cubic Mo3Si (#223), C at an interstitial site, most stable site, C next to 1 Si and 1 Mo | r2SCAN | lowest of the three local vibrational mode energies of C (host atoms fixed) 32 meV | intermediate ħω of the three localized C modes in a rigid host lattice 49 meV | highest C vibrational frequency ħω in the rigid-lattice approximation 127 meV